LAK on r2SCAN geometries predicts that an O atom (bonded to 1 In and 2 Ga; 3.79 Å from the defect) at an O vacancy holding two H (charge +2; as one H on metal and a hydroxyl; the missing O was bonded to 2 In, 1 Ga and 1 Zn; nearest metals Ga at 1.7 Å, Zn at 2.0 Å, In at 2.6 Å, In at 2.9 Å and Ga at 3.1 Å) in a-InGaZnO$_4$ at a low density of 5.53 g/cm³ (remark: such values missed their lab check; a learned potential made the glass) has a quadrupole coupling C_Q of ¹⁷O of 5.14 MHz.